Crystal & Symmetry & System & Method & Remark & Isotropic hyperfine constant a of yttrium-89 [MHz] & Anisotropic ⁸⁹Y hyperfine parameter b (A∥ = a + 2b) [MHz] \\
\hline
cubic Y$_2$O$_3$ & Ia$\bar{3}$ & $\mathrm{N_{O}}$–$\mathrm{F_{O}}$ center, charge -1, spin 1/2, about C1 symmetry, nucleus: Y with 5 O at 2.23 to 2.36 Å and 1 F at 2.32 Å, with the most spin & HSE & hardly checked against measurements for such a metal; this charge is never the stable one; the orbital term is left out, and may be large; the isotropic part lacks core polarization & -33.6 & -3.25 \\